Simulation summary

Pb3Ba (Pm-3m); DFT (r2SCAN); average DOS within approximately ±0.4 eV of the Fermi level 0.435 states/eV per atom
NbW2MoS8 (P3m1); GFN1-xTB (tight binding); average DOS within approximately ±0.4 eV of the Fermi level 0.258 states/eV per atom
TiHfSi4 (P2/c); DFT-PBEsol; average DOS within approximately ±0.4 eV of the Fermi level 0.338 states/eV per atom
Mo2CB (R-3m); DFT (r2SCAN); average DOS within approximately ±0.4 eV of the Fermi level 0.383 states/eV per atom
Ni3CoGe2Si2 (Pm), Ga_{Ge} (6-fold site), 25% Ga doping; r2SCAN+rVV10; average DOS within approximately ±0.4 eV of the Fermi level 0.292 states/eV per atom
CdNi2O4 (Fd-3m); DFT-PBEsol; average DOS within approximately ±0.4 eV of the Fermi level 0.526 states/eV per atom; spin polarisation in the vicinity of the Fermi level 75.04 %; largest single-site spin moment (m_max) 0.737 μB
MoWN2 (P6_3/mmc), Va_{Mo}^0, periodic cell with 32 atoms; DFT-PBEsol; average DOS within approximately ±0.4 eV of the Fermi level 0.368 states/eV per atom
NbHfC2 (P4/mmm), Va_{Hf}^0, periodic cell with 32 atoms; DFT (r2SCAN); average DOS within approximately ±0.4 eV of the Fermi level 0.251 states/eV per atom
Pt3TiSi4 (Pm), Zn_{Si} (site 2 of 4), 1-in-16 replacement; r2SCAN+SOC; average DOS within approximately ±0.4 eV of the Fermi level 0.425 states/eV per atom
Sn2Hf3Ca3C2 (P-4m2), Ta_{Hf} (site 1 of 2), 8.33% Ta doping; optB88-vdW; average DOS within approximately ±0.4 eV of the Fermi level 0.464 states/eV per atom
Mo2Nb3TiC3 (P3m1); LAK; average DOS within approximately ±0.4 eV of the Fermi level 0.475 states/eV per atom
Si6CGe5 (Cm), Sn_{Si} (site 3 of 6), 1-in-18 replacement; DFT-PBE; average DOS within approximately ±0.4 eV of the Fermi level 0.093 states/eV per atom
BaMo6S8 (R-3), Bi substituting for Mo, 16.7% Bi; DFT (r2SCAN); average DOS within approximately ±0.4 eV of the Fermi level 0.351 states/eV per atom
Nb2CP (P6_3/mmc); r2SCAN+rVV10; average DOS within approximately ±0.4 eV of the Fermi level 0.327 states/eV per atom
Pt2ThSi2 (Immm), Va_{Pt}^0, biaxial ε_∥ = -1.2% on (100), 25 atoms/cell; DFT-PBEsol; average DOS within approximately ±0.4 eV of the Fermi level 0.475 states/eV per atom
AgMgSb (I-4m2), Se_{Sb}, doped at 1 in 8, biaxially strained by +1.2% in the (001) plane; r2SCAN+rVV10; average DOS within approximately ±0.4 eV of the Fermi level 0.143 states/eV per atom
Zr2Sn6AsTe15 (R3m); DFT-PBE; average DOS within approximately ±0.4 eV of the Fermi level 0.574 states/eV per atom
CrNbHfN3 (P3m1), Va_{Hf}^0, periodic cell with 24 atoms; PW91 (remark: doubtful: the cells may differ in a second way, such as a distortion that only some of them made, so their differences needn't come from the stated change); average DOS within approximately ±0.4 eV of the Fermi level 0.287 states/eV per atom; spin polarisation in the vicinity of the Fermi level 1.88 %; net spin magnetisation per cell 10.08 μB; largest single-site spin moment (m_max) 2.562 μB
AuInO2 (R-3m); DFT (LDA); average DOS within approximately ±0.4 eV of the Fermi level 0.179 states/eV per atom
zinc-blende BiGa; DFT-PBEsol; average DOS within approximately ±0.4 eV of the Fermi level 0.108 states/eV per atom
MoAs (I4_1md), P_{As}, +0.5% equibiaxial strain parallel to (001), P doping level 25%; DFT-PBEsol; average DOS within approximately ±0.4 eV of the Fermi level 0.645 states/eV per atom
Ti3WO8 (Cmmm), vanadium on the Ti site (site 1 of 2), 1-in-6 replacement; DFT (LDA); average DOS within approximately ±0.4 eV of the Fermi level 0.472 states/eV per atom; spin polarisation in the vicinity of the Fermi level 21.11 %; net spin magnetisation per cell 2.799 μB; largest single-site spin moment (m_max) 1.629 μB
TaVC2 (P4/mmm); MS2; average DOS within approximately ±0.4 eV of the Fermi level 0.485 states/eV per atom
Si2CGe (P-4m2), As_{Ge}, 1-in-8 replacement; DFT (LDA); average DOS within approximately ±0.4 eV of the Fermi level 0.160 states/eV per atom
LiMgPdSn-type AlCoFeV, Co_{Fe}^0, periodic cell with 32 atoms; DFT-PBEsol; average DOS within approximately ±0.4 eV of the Fermi level 0.861 states/eV per atom; spin polarisation in the vicinity of the Fermi level 42.08 %; net spin magnetisation per cell 8.488 μB; largest single-site spin moment (m_max) 0.866 μB
Mo2ZrHfSi2 (Pmc2_1); LAK; average DOS within approximately ±0.4 eV of the Fermi level 0.398 states/eV per atom
SiSn (P3m1), P substituting for Si (next to 4 Si), 1 in 12; r2SCAN+rVV10; average DOS within approximately ±0.4 eV of the Fermi level 0.189 states/eV per atom
MoNbTi2N4 (P-3m1), Va_{N}^0 (next to 3 Nb and 3 Ti), periodic cell with 32 atoms; DFT (r2SCAN); average DOS within approximately ±0.4 eV of the Fermi level 0.565 states/eV per atom
Ni3ZnO4 (Pm-3m); LDA (VWN) (remark: not the ground state); average DOS within approximately ±0.4 eV of the Fermi level 0.731 states/eV per atom; largest single-site spin moment (m_max) 0.000 μB
hcp Hf (P6_3/mmc); DFT-PBEsol; average DOS within approximately ±0.4 eV of the Fermi level 0.879 states/eV per atom; ħω_p (directional average) 4.291 eV; ħω_p,ab 4.208 eV; Drude plasma energy ħω_p along the c axis 4.452 eV; ρ_0λ averaged over transport directions 13.32 10⁻¹⁶ Ω m²; resistivity–mean free path product in the basal plane 14.77 10⁻¹⁶ Ω m²
CdSnSeTe (R3m), Ga_{Sn}, 1-in-7 replacement; DFT (LDA) (remark: doubtful); average DOS within approximately ±0.4 eV of the Fermi level 0.231 states/eV per atom
InCo4Fe3 (Pmmm); DFT-PBE; average DOS within approximately ±0.4 eV of the Fermi level 0.608 states/eV per atom; spin polarisation in the vicinity of the Fermi level -38.77 %; largest single-site spin moment (m_max) 2.808 μB